Calculated properties

According to optB86b-vdW, Pb at the Si position (Pb_Si) in stishovite (silicon(IV) oxide) (P42/mnm) (1 out of 16) (remark: doubtful: it includes the strain energy of another functional's geometry) has a substitution energy E_sub of 8.82 eV.

According to r2SCAN meta-GGA, P at the S position (P_S) in triclinic S2Sc3Te2 (P-1) (1 out of 10) has a unit cell dimension a of 3.813 angstrom, a lattice parameter b of 6.632 angstrom, a unit-cell parameter c of 6.993 angstrom, a mean dopant–neighbour distance over the 5 closest atoms of 2.610 angstrom and a ΔV/V (per-atom volumes) of 0.503 %.

According to HSE06 hybrid DFT, a (010) slab of orthorhombic dicopper tin trisulfide (Cu2SnS3) (Imm2) (thickness t = 17.1 Å) (remark: doubtful: it includes the strain energy of another functional's geometry) has an E_surf of 0.25 J/m².

At the DFT-LDA level, the (100) surface of BaSr2O3 (Immm) (9.2 Å film) shows an ionisation energy of 3.24 eV.

According to DFT (PBEsol), a (100) slab of tetragonal GdGeSc (I4/mmm) (thickness t = 6.3 Å) has an avg. NN distance r_NN of 2.883 angstrom, a separation of the film's two opposite outermost atomic planes of 4.902 angstrom and a shortest interatomic contact of 2.761 angstrom.

At the r2SCAN meta-GGA level, Ag substituting for Cu in H6Cu3ZnO6Cl2 (P-3m1) (1 in 6) (remark: doubtful) shows a computed electronic gap between occupied and empty levels of 0.535 eV.

At the HSE06 hybrid DFT level, orthorhombic AlPdPt2Ti3Zn2 (Amm2) shows a mean density of states in a window of roughly ±0.4 eV centred on E_F of 0.471 states/eV per atom.

According to DFT (PBEsol), Fe substituting for Ga (next to 4 N) in Ga2AlN2P (P3m1) (1 in 8) has a unit cell dimension a of 3.331 angstrom, a unit-cell parameter c of 8.508 angstrom, a mean dopant–neighbour distance over the 4 closest atoms of 2.034 angstrom and a ΔV/V (per-atom volumes) of -0.862 %.

At the HSE06 hybrid DFT level, P at the N position (P_N) (site 1 of 4) in monoclinic GeN2OSi (Pc) (1 out of 16) shows a unit cell dimension a of 5.167 angstrom, a lattice parameter b of 8.286 angstrom, a unit-cell parameter c of 5.667 angstrom, a mean dopant–neighbour distance over the 3 closest atoms of 2.165 angstrom and a ΔV/V (per-atom volumes) of 3.376 %.

According to r2SCAN meta-GGA, BaAlGaB2O7 (R3) has an electron effective mass m* of 0.56 m0.

According to DFT (PBEsol), a neutral Y vacancy (V_Y) in orthorhombic Lu2O7TaY (Cmcm) (calculated in a cell of 44 atoms) (remark: doubtful: the moment doesn't fit the electron count, so bands are partly filled on this k-mesh) has a computed largest gap near E_F of 3.362 eV and a computed electronic gap between occupied and empty levels of 0.000 eV.

At the HSE06 hybrid DFT level, monoclinic C4FeLuMn3Sc (C2) shows a formation energy of 0.33 eV/atom.

At the DFT (PBEsol) level, Hg at the Cu position (Hg_Cu) in stannite copper cadmium tin sulphide (I-42m) (1 out of 8) shows a substitution energy E_sub of 1.08 eV.

According to WC, a (100) slab of tetragonal Mg3Rh4W (I4/mmm) (thickness t = 8.7 Å) has a work function of 4.09 eV.

According to optB86b-vdW, the (100) surface of LaPdNiGe2 (P4/nmm) (8.4 Å film) has a mean density of states in a window of roughly ±0.2 eV centred on E_F of 0.500 states/eV per atom.

At the HSE06 hybrid DFT level, a (010) slab of monoclinic Ca2GeNi2 (C2/c) (thickness t = 11.0 Å) shows a mean density of states in a window of roughly ±0.2 eV centred on E_F of 0.422 states/eV per atom.